First-principles data

Within r2SCAN+rVV10, a (010)-oriented surface of Be2Te3Zn [Imm2] is found to have a γ_surf of 0.5 J/m2.
A (111)-oriented surface of Au3Cd [Pm-3m] was studied in DFT (r2SCAN), where its γ_surf equals 0.8 J/m2.
Within DFT (r2SCAN), a (112)-oriented surface of AlFe6Ge [P4/mmm] is found to have a γ_surf of 2.0 J/m2.
Within DFT (r2SCAN), a (301)-oriented surface of FeIrO4 [I4_1md] is found to have a γ_surf of 1.4 J/m2.
The (331) surface of Ga3AlSb4 [P-43m] was studied in DFT (r2SCAN) (remark: may be polar), where its γ_surf equals 0.7 J/m2.
The (10-12) surface of TbCdSn [P63/mmc] was studied in DFT (r2SCAN), where its γ_surf equals 1.0 J/m2.
A (100)-oriented surface of Ag4STe5 [Pmmn] was studied in DFT (r2SCAN), where its γ_surf equals 0.3 J/m2.
A (110)-oriented surface of AlS6Y3 [Pnnm] was studied in DFT (r2SCAN), where its γ_surf equals 0.7 J/m2.
Within r2SCAN+rVV10, the (0001) surface of Mg2RhGe [P63/mmc] is found to have a γ_surf of 1.0 J/m2.
A (11-2)-oriented surface of Ag2GeHgSTe3 [Cm] was studied in r2SCAN+rVV10, where its γ_surf equals 0.4 J/m2.
A (201)-oriented surface of tetragonal lanthanum oxyfluoride [P4/nmm] was studied in DFT (r2SCAN), where its γ_surf equals 0.8 J/m2.
Within DFT (r2SCAN), a (100)-oriented surface of barium yttrium oxide [Pnma] is found to have a γ_surf of 1.0 J/m2.
A (10-10)-oriented surface of Fe2Zn [P-3m1] was studied in DFT (r2SCAN), where its γ_surf equals 2.1 J/m2.
Within DFT (r2SCAN), a (111)-oriented surface of lutetium hafnate [C2/m] is found to have a γ_surf of 1.1 J/m2.
Within DFT (r2SCAN), a (110)-oriented surface of Ba2HfO6Ti [P4mm] is found to have a γ_surf of 1.2 J/m2.
Within DFT (r2SCAN), a (010)-oriented surface of Ge4Mn4Zr3 [Immm] is found to have a γ_surf of 1.4 J/m2.